Simulation summary

DFT-HSE06 predicts that tellurium-site chlorine in BiSbTe3 in P2/m (an ordered alloy, on the 1e site with 2 Sb + 4 Bi neighbours at a mean 3.23 Å) has a shortest Cl–Bi separation, defect charge +1 of 3.20 Å and a Δr(Cl) from the lattice site, q = +1 of 0.02 Å.

PBE0-D3(BJ)//ωB97X-D3(BJ) gives the gas-phase dissociative ionization e⁻ + Pt(vtms)(CO)2 → Pt(CO)2 + SiMe3(vinyl)⁺ + 2 e⁻ (vtms: vinyltrimethylsilane) (remark: not checked against measurements) a thermodynamic threshold (T = 0 K) of 10.30 eV.

PBE0-D3(BJ)/SMD//B3LYP-D4 gives the aqueous-phase hydrolysis of the Nb-O linkage by water in the NbO(OH)2-ONbO(OH)2 cluster representing Nb2O5 (3 further explicit waters, in pure water, hydrolysis) (remark: this method missed its lab check; includes the metal's uptake of water; the metal may hold too few waters; forms with a further bridge, which can be much lower, were left out) a Gibbs free energy of association of the separated reactants into the reactant complex at 25 °C of -13.5 kJ/mol, a Gibbs energy of activation Δ‡G from separated reactants (niobium–oxygen bond cleavage, T = 25 °C) of 20.0 kJ/mol and a ΔG_PC relative to isolated reactants (T = 25 °C) of 7.2 kJ/mol.

r²SCAN+rVV10 gives Br-covered Pd(111) at a coverage of 11.4 Br atoms/nm², starting from the clean surface (0.79 nm² cell) (remark: a rebuilt layer, which a real surface needn't reach; from a provisional projection; its electronic state is in doubt; r2SCAN+rVV10's magnetism here may be an artefact) a baseline mean ICOHP per surviving Pd–Pd back bond, prior to modification, surface Pd that goes on to bond 2 added Br of -0.90 eV and a final-state average ICOHP of the unbroken back bonds to Pd of surface Pd atoms having 2 added Br neighbours of -0.84 eV.

PBEsol on HSE06 geometries gives a pair made of silicon-site aluminum and antisite silicon on the hafnium sublattice in zircon-type hafnium silicate (charge 0, spin 1/2, about C1 symmetry, nucleus: Hf with 8 O at 2.10 to 2.43 Å, 3.54 Å from the atom with the most spin) (remark: a lower, rearranged state exists) a local spin population from Voronoi analysis of -0.002 electrons.

PBEsol on HSE06 geometries predicts that C on O's site next to Sc on Zr's site in monoclinic ZrO2 in P21/c (charge +1, spin 1, on the O site with 3 Zr at a mean 2.09 Å, about C1 symmetry, nucleus: O with 1 C at 1.31 Å, 1 Sc at 2.18 Å and 2 Zr at 2.22 to 2.86 Å, 1.31 Å from the atom with the most spin) has an isotropic ¹⁷O hyperfine constant A_iso of -3.89 MHz, an anisotropic part b of the ¹⁷O hyperfine interaction (A∥ = a_iso + 2b) of 11.0 MHz, an electric quadrupole interaction constant eQV_zz/h of O-17 of -4.91 MHz and a local spin population from Voronoi analysis of 0.274 electrons.

DFT-r2SCAN predicts that substitutional Au on the Ga site at the Ga-core 30° Shockley partial in gallium arsenide (GaAs) in F-43m (Burgers vector 1/6⟨112⟩, line along ⟨110⟩, glide plane (111), core structure: glide set, with its core atoms paired along the line, one defect per 16.0 Å of line) (remark: this method missed its lab check in Si) has a defect–dislocation binding energy at E_F = E_V + 0.18 eV, positive for attraction of 1.38 eV and a defect–dislocation binding energy at E_F = E_V + 0.88 eV, positive for attraction of 0.34 eV.

r²SCAN on HSE06 geometries predicts that a pair made of oxygen-site fluorine and a vacant oxygen site in ferroelectric orthorhombic hafnium oxide (charge 0, spin 1/2, on the O site with 3 Hf at a mean 2.10 Å and the O site with 4 Hf at a mean 2.18 Å, about C1 symmetry, nucleus: Hf with 6 O at 2.03 to 2.23 Å, 3.35 Å from the atom with the most spin) (remark: the electron may be partly the host's own) has a local spin population from Voronoi analysis of 0.136 electrons.

r²SCAN ΔSCF on r²SCAN+rVV10 geometries gives an N atom (bonded to 2 C and Hf, and to Si of the surface) of intact adsorbed HfCp(NMe2)3 on silicon (100) surface in the 2×1 reconstruction with one fluorine atom bonded to each dimer atom (coverage 0.85 per nm²) (remark: not checked against measurements; partly dissociated, with a bond stretched by over 18%; at best metastable, as a reacted form is lower) a nitrogen 1s core-electron binding-energy shift relative to N bonded to 2 C and Hf in gaseous HfCp(NMe2)3, averaged over 3 such atoms of 2.06 eV, a ΔBE_initial(N 1s) vs. N bonded to 2 C and Hf in gas-phase HfCp(NMe2)3, 3-atom mean of 3.54 eV and a screening part of the nitrogen 1s chemical shift, ref. N bound to 2 C and Hf in gaseous (C5H5)Hf(NMe2)3, averaged over 3 such atoms of -1.48 eV.

DD-PBE0 on r²SCAN geometries predicts that Mo interstitial in hydrogenated amorphous silicon carbonitride (a-SiCN:H, 21 at.% H) (charge +4, Fermi level at mid-gap, mean over cells' lowest sites) (remark: not checked against measurements; the glass is a bond-switching model; the guest binds to a flaw of the glass in some cells; the glass settled further in some cells) has a solution energy relative to a free molybdenum atom of 1.37 eV.

optB88-vdW on rev-vdW-DF2 geometries predicts that an ordered monolayer of the sulfonic acid C12H26O3S (R-SO3H → RSO3* + H*, R = dodecyl, H* on a surface anion) on bare tetragonal SrTiO3(001), SrO-ended (3.3 molecules per nm², 1 per cell) (remark: not checked against measurements) has an energy of reaction per attached molecule starting from the unfunctionalised substrate and the gas (negative if downhill) of -4.29 eV.

DFT-r2SCAN predicts that an O atom (bonded to 4 In; 3.60 Å from the defect) at interstitial H (charge -1; as a hydroxyl; nearest metals In at 2.6 Å, In at 2.7 Å, In at 3.2 Å, In at 3.2 Å and In at 3.4 Å) in amorphous In-Zn oxide (In:Zn = 1:1) (remark: not checked against measurements; a learned potential made the glass; it may ionize in a larger cell; metals trap two of the electrons, and in HSE06 such forms are almost never as stable as charge +1; without the cell's charged background, about 0.2 eV higher per unit of positive charge; with the core hole its sign may differ) has an initial-state ΔBE(O 1s) vs. the O mean in the defect-free film of -0.14 eV and an initial-state oxygen 1s core-electron binding energy minus that of the same atom without the defect of -0.13 eV.

RPBE on rescaled rev-vdW-DF2 geometries gives H in place of one Ti atom 2.2 Å below the Ti(0001) surface (H sits at the side of the vacancy, whose formation is included) (remark: the same calculation in rev-vdW-DF2 missed its lab check on pure metals; magnetic, but relaxed without spin; a whole plane shifted sideways, so it may depend on the slab's size; metastable, as a structure with a displaced host atom lies over 1 eV lower) an E_sub(H_Ti), references ½ H2 gas and solid Ti of 1.42 eV and a segregation energy relative to the equivalent site 4.5 Å below the surface (negative if this site is favored) of -0.05 eV.

HSE06 on r²SCAN geometries gives an O atom (bonded to 3 Ga; 1.91 Å from the defect) at interstitial H (charge +1; as a hydroxyl; nearest metals Ga at 2.5 Å, Ga at 2.5 Å, Ga at 2.6 Å, Ga at 2.8 Å and Ga at 2.8 Å) in amorphous Ga2O3 (remark: such values missed their lab check; a learned potential made the glass) a ¹⁷O C_Q of 5.41 MHz.

PBEsol ΔSCF on r²SCAN+rVV10 geometries gives a Ga atom (bonded to 3 Cl, and to 3 O of the surface) of intact adsorbed GaCl3 on bare α-Al2O3(0001) (coverage 0.73 per nm²) (remark: its lab check passed, but had no case like this; its calibration, in a metal, may not carry over) a Ga 2p3/2 BE (vs. E_vac of the adsorbate-free surface, one-point calibration to experiment) of 1123.75 eV.

G0W0@ωB97X-D3(BJ)//ωB97X-D3(BJ) predicts that gaseous MoO2Cl(NMe2) (name: chloro(dimethylamido)dioxomolybdenum) (remark: not checked against measurements) has a binding energy of the occupied level numbered 1 from the HOMO, degenerate sets counted once of 9.9 eV, a binding energy of the occupied level numbered 2 from the HOMO, degenerate sets counted once of 11.3 eV, a binding energy of the occupied level numbered 3 from the HOMO, degenerate sets counted once of 11.6 eV, a binding energy of the occupied level numbered 4 from the HOMO, degenerate sets counted once of 11.9 eV, a binding energy of the occupied level numbered 5 from the HOMO, degenerate sets counted once of 12.8 eV and a binding energy of the occupied level numbered 6 from the HOMO, degenerate sets counted once of 13.2 eV.